First-principles data

Formula	Symmetry	Case	Method	Remark	Work function [eV]
HfTi2Al4	I4/mmm, tetragonal	(1 0 1) slab, 12.4 Å slab	HISS	-	4.54
InSn2Te3	P-3m1, trigonal	(11-20) slab, 4.4 Å slab	r2SCAN+SOC	-	4.13
Zr3TaC2N2	R-3m, rhombohedral	(11-20) slab, 4.8 Å slab	DFT-HSE06	-	3.20
MgPtCuIn	F-43m, cubic	(1 1 0) slab, 4.5 Å slab	HSEsol	-	3.83
LaIr2Al2	P4/nmm, tetragonal	(1 0 0) slab, 8.5 Å slab	DFT-HSE06	-	3.95
ZrRuIn	-	thin film exposing the (010) face, thickness ≈ 12 Å, indexed as {001} in the underlying tetragonal cell, Ga substituted for the outermost In	DFT-r2SCAN	-	3.26
IrRh2	I41/amd, tetragonal	(0 0 1) slab, 17.1 Å slab	DFT-r2SCAN	-	5.40
TaNbAgS4	-	Va_{Ta}⁰ defect in a sheet, supercell of 28 atoms	HSE12s+SOC	doubtful	6.14
ScTiGe4	-	(010) film, about 9 Å thick (on the ordered crystal's own axes)	DFT-r2SCAN	-	4.29
Sc8Te	P-62m	(10-10) surface, 7.2 Å film	DFT-HSE06	-	3.41
InTe	I4/mcm, tetragonal	(1 0 1) slab, 10.8 Å slab	MS2	-	4.22
ZrRhAg2	I4/mmm	(100) surface, 5.7 Å film	DFT-HSE06	-	4.34
La2SbSe	R-3m, rhombohedral	(11-20) slab, 8.9 Å slab	DFT-PBEsol	-	3.19
Nb5GaSn2	C2/c	(001) surface, 11.5 Å film	DFT-r2SCAN	-	4.05
CuCoS2	-	thin film exposing the (11-20) face, thickness ≈ 12 Å, indices referred to the ordered cell, Zn substituted for the outermost Co	HSEsol	doubtful: this k-mesh is coarse for a metal	5.89
Pt5In	-	thin film exposing the (010) face, approx. thickness: 8 Å, orientation: {110} (parent cubic basis), substitution: Au for outermost Pt	HISS	-	4.97